With r2SCAN+rVV10, we obtain for the reaction I(g) → I(surface) on I/Ag(111) with 4.6 I atoms nm⁻² adsorbed on the originally clean surface (in-plane supercell area: 0.86 nm2) (remark: this method missed its lab check) a ΔE_r averaged over coverage from 0 to this value of -2.92 eV. Calculations on SiH2I adsorbed on Ru/Si-terminated CsCl-type RuSi(110) precovered with 6.2 CO per nm² (periodic surface cell of 0.97 square nanometres) with rev-vdW-DF2 yield a net charge of the adsorbed species by Bader analysis of 0.08 e, a work-function difference between the surface with and without the adsorbate of -0.08 eV and a highest unscaled harmonic adsorbate frequency ω_max of 2092 cm-1. Calculations on Mo on Al's site in Al7BN8 (space group Cm) (an ordered alloy, on the 4b site with 4 N neighbours at a mean 1.90 Å) with DD-RSH-CAM yield a minimum Mo–N interatomic distance in charge state +3 of 1.77 Å, an off-center displacement of Mo (charge state +3) of 0.16 Å, a minimum Mo–N interatomic distance in charge state +2 of 1.80 Å, an off-center displacement of Mo (charge state +2) of 0.14 Å, a minimum Mo–N interatomic distance in charge state +1 of 1.92 Å and an off-center displacement of Mo (charge state +1) of 0.16 Å. Calculations on the gas-phase dissociative electron attachment e⁻ + Zr(CH2tBu)Cl3 → Zr(CH2tBu)Cl2 + Cl⁻ with PBE0-D3(BJ)//ωB97X-D3(BJ) (remark: not checked against measurements) yield a thermochemical threshold at 0 K of 1.56 eV. With r²SCAN, we obtain for an O vacancy (charge +1; the missing O was bonded to 4 In; nearest metals In at 2.2 Å, In at 2.3 Å, In at 2.3 Å, Ga at 3.3 Å and Ga at 3.6 Å) in amorphous In-Ga mixed oxide with a molar In-to-Ga ratio of 1:2 (remark: not checked against measurements; a learned potential made the glass; it may ionize in a larger cell; this form is never the stable one in HSE06) an RMS field spread σ_B of the whole In, Ga and H EPR hyperfine pattern about its center of gravity of 293.0 mT, a residual In, Ga and H hyperfine-induced ESR width without the dominant nucleus (SD of the full spectrum about its centre) of 136.0 mT and a spin PR (fraction of the ~180-atom supercell) of 0.071. With r2SCAN-D4//ωB97X-D3(BJ), we obtain for the gas-phase dissociative ionization e⁻ + BCl2(OEt) → BCl(OEt) + Cl⁺ + 2 e⁻ (remark: not checked against measurements) a thermochemical threshold at 0 K of 18.04 eV. With r²SCAN, we obtain for substitutional Zn on Ti sites at the (011) twin boundary of C54-TiSi₂ (most stable site, one solute atom per 1.13 nm², with a the shortest axis and c the longest) a distance from the Zn solute to the nearest Si atom of 2.64 Å, a distance from the Zn solute to the nearest Ti atom of 2.92 Å, an atoms-in-molecules (AIM) charge of the Zn solute atom of 0.30 e and a Zn solute Voronoi volume of 16.3 Å^3. With rev-vdW-DF2, we obtain for the dissociation of SiI₃OCH(CH₂N(CH₃)₂)(CH₃)* into dmap* and SiI₃* on Ni/Si-terminated NiSi(111) (dmap: 1-dimethylamino-2-propoxide) (remark: not checked against measurements) a Δ_rE for separately adsorbed species of -1.17 eV. With r2SCAN+rVV10 with HSE06 band edges, we obtain for substitutional C on the Mo site (C_Mo) in 2H-MoSe₂ (remark: a charge may not be stable) a lowest thermodynamically stable charge state of -2 e. Calculations on I₃La₄Si₄ (space group No. 12) (r²SCAN geometry, b < c < a setting) with LAK (remark: without dispersion, so weakly bound layers or chains may lie too far apart) yield a v_F (Fermi-surface average) of 4.39 ×10⁵ m/s. With r2SCAN+rVV10, we obtain for HfCl₄ adsorbed on Ru(0001)-(2×2)-O with 0.25 ML O in hcp hollows (0.99 intact molecules per nm²) a net charge of the adsorbed species by Bader partitioning of 0.00 e and a ΔΦ_ads of 0.16 eV. With r2SCAN-D4//PBE0-D3(BJ), we obtain for the gas-phase reaction CH3CH(CH3)NC(CH3)NC(CH3)CH3 → CH3C(CH3)NC(CH3)NH + CH3CHCH2 (remark: not checked against measurements) an enthalpy change for the reaction at 298 K of 84.3 kJ/mol. Calculations on the band of the Si-O stretch of OH bonded to Si (mixed with the motion of the slab's own bonds; the lower in wavenumber of 2 such; one mode per cell) at the reacting site after the step O-H* + Hf(MeCp)2Me(OMe) → O-Hf(MeCp)2(OMe)* + CH4 on hydroxylated α-cristobalite SiO₂(101) (single silanols, 4.9 OH/nm²) (slab model with a cell area of 1.6 nm²) with GGA-PBEsol (remark: the product may have lower forms) yield a d_avg of the bonds involved in the stretching mode of 1.632 Å. With HSE06 on r2SCAN geometries, we obtain for an added Pb atom in organosilicate glass (SiCOH), methyl-to-silicon ratio 2:3 (charge: +1, configurational average over supercells) (remark: not checked against measurements; the glass is a bond-switching model) an E_m for migration 10 Å away from the lowest-energy site of 0.83 eV. With LAK on r2SCAN geometries, we obtain for an O atom (bonded to 2 Ga and 1 Zn; 3.00 Å from the defect) at an O vacancy (charge +2; the missing O was bonded to 2 Ga and 3 Zn; nearest metals Zn at 2.1 Å, Ga at 2.2 Å, Zn at 2.4 Å, Zn at 2.4 Å and Ga at 2.8 Å) in amorphous InGaZnO4 of low density (5.53 g/cm³) (remark: such values missed their lab check; a learned potential made the glass; includes a lasting rearrangement of the glass) a ¹⁷O NMR quadrupolar coupling parameter C_Q of 4.30 MHz. Calculations on dissociation of adsorbed CH₂N into HCN* and H* on Si-terminated Mo₃Si(110) with rev-vdW-DF2 (remark: this method missed its lab check) yield a reaction barrier measured from the adsorbed reactant of 1.15 eV.